Computed values

r²SCAN+rVV10 run on non-crystalline SiO2 with 4.1 surface OH groups per square nanometer, MoO2Cl2 adsorbed on a full inhibitor layer of trimethoxy(phenyl)silane (bound by SiPh(OMe)3 + H* → SiC8H11O2* + CH4O; 2.1 per nm²), cell footprint 1.45 nm² (remark: not checked against measurements; one patch of a glass that a learned potential made; the slab has a lower form) finished: molecular ΔE_ads (negative for binding) = -0.73 eV
optB88-vdW//r²SCAN+rVV10 run on clean Ru(0001), WCl5 adsorbed, cell footprint 1.01 nm² (remark: not checked against measurements) finished: molecular ΔE_ads (negative for binding) = -4.58 eV
rev-vdW-DF2//r²SCAN+rVV10 run on bare TiN(100), (2,4-dimethylpentadienyl)(ethylcyclopentadienyl)ruthenium adsorbed on a full inhibitor layer of acetic acid (bound by AcOH → C2H3O2* + ½ H2; 5.6 per nm²), 1.78 nm² cell (remark: not checked against measurements; its electronic state is in doubt) finished: molecular ΔE_ads (negative for binding) = -0.46 eV
ωB97M-V//r²SCAN+rVV10 run on non-crystalline Al2O3 with 7.2 surface OH groups per square nanometer, isopropoxodimethylaluminium adsorbed on a full inhibitor layer of bis(dimethylamino)dimethylsilane (bound by SiMe2(NMe2)2 + H* → SiC4H12N* + C2H7N; 1.8 per nm²), cell footprint 1.11 nm² (remark: not checked against measurements; one patch of a glass that a learned potential made; the slab has a lower form) finished: molecular ΔE_ads (negative for binding) = -1.97 eV